B20 NiSi in P213, -3% uniaxial strain along [111]
functional: PBE
a-axis length: 4.506 Å
ρ: 6.305 g cm⁻³
average nearest-neighbor distance: 2.362 Å
d_min(Si–first shell): 2.322 Å
maximum first-shell Si–neighbour separation r_max: 2.455 Å
⟨ε_⊥⟩: 1.076 %
experiment: unstrained NiSi (B31 (MnP type), Pnma): density = 5.86 g/cm³

hexagonal TiMoN2 in P63/mmc, no. 194, P = 16 GPa
functional: WC
DOS near E_F (about ±0.2 eV): 0.579 states/eV per atom

monoclinic Hf2Zr3TiN6 in Cm, no. 8, ε_biax = +1% in the (001) plane
functional: PET-MAD-S 1.6 (machine-learned potential)
atomic volume: 12 Å3/atom

rhombohedral WRu11 in R32, no. 155
functional: PET-MAD-S 1.6 (machine-learned potential)
B_0: 261 GPa

rock-salt RbBr in Fm-3m, +3% biaxial strain in the (110) plane
functional: PBE
static dielectric constant: 6
experiment: unstrained RbBr (Fm-3m): static permittivity = 4.9 (infrared reflectivity oscillator fit)

Ba2TiSnO6 in Fm-3m
functional: PBE
atomic volume: 14 Å3/atom

Heusler FeCo2In, uniaxial [111] strain of +2%
functional: RPBE
mean Fermi velocity ⟨v_F⟩: 5.488 10⁵ m/s
largest local magnetic moment (spin contribution): 2.810 μB

monoclinic Sn2Si3 in Cm, no. 8, ε_biax = -2% in the (001) plane
functional: SCAN
calculated bandgap energy: 0.0 eV